Crystal & Method & Remark & Dens. [g cm⁻³] & Mean coordination number & Mean bond length [Å] & ΔE$_{form}$ [eV per atom] \\
\hline
Fe$_{50}$Ni$_{30}$P$_{14}$C$_{6}$ glass & r2SCAN meta-GGA & a learned potential made the glass & 7.512 & 11.9 & 2.502 & -0.0404 \\
Fe$_{57}$B$_{35}$Cu$_{8}$ glass & r2SCAN meta-GGA & a learned potential made the glass & 7.099 & 11.5 & 2.367 & 0.0165 \\